{"compound": "Ru2CaS5O", "space_group": "No. 8", "system": "-1% uniaxial strain parallel to [100]", "method": "DFT (PBEsol)", "calculated band gap [eV]": 0.00}
{"compound": "Rb2MgH4", "space_group": "I4/mmm", "method": "HSE06 hybrid DFT", "remark": "doubtful", "hole mass (harmonic mean over directions) [m_e]": 1.426}
{"compound": "Ni2Ba3O6", "space_group": "No. 139", "method": "MACE-MPA-0 (machine-learned potential)", "remark": "without LO-TO splitting", "highest zone-center phonon frequency [cm-1]": 413}
{"compound": "C8H7PO2", "space_group": "No. 4", "method": "rVV10", "volume [Å³/atom]": 10.6}